Computed values

Calculations on Sb on Zn's site in wurtzite ZnO [P63mc] (charge +2, spin 1/2, about C3v symmetry) with r²SCAN on HSE06 geometries (remark: this charge is never the stable one) yield an integrated spin density summed over all O sites of 0.71 electrons, an integrated spin density summed over all Sb sites of 0.22 electrons and an integrated spin density summed over all Zn sites of 0.07 electrons.

With DD-PBE0 on HSE06 geometries, we obtain for Se on O's site in α-quartz SiO2 [P3221] (charge -1, spin 1/2, about C1 symmetry) (remark: this charge is never the stable one) an integrated spin density summed over all O sites of 0.26 electrons, an integrated spin density summed over all Se sites of 0.23 electrons and an integrated spin density summed over all Si sites of 0.51 electrons.

With DD-PBE0 on HSE06 geometries, we obtain for a vacancy of Ti in anatase TiO2 [I41/amd] (charge 0, spin 1, about C1 symmetry) (remark: the state is in doubt) an integrated spin density summed over all O sites of 1.99 electrons and an integrated spin density summed over all Ti sites of 0.01 electrons.

Calculations on an yttrium vacancy in cubic yttrium sesquioxide [Ia-3] (charge +1, spin 1, on the Y site with 6 O at a mean 2.28 Å, about C1 symmetry) with PBEsol on HSE06 geometries (remark: the state is in doubt) yield an integrated spin density summed over all O sites of 2.02 electrons and an integrated spin density summed over all Y sites of -0.02 electrons.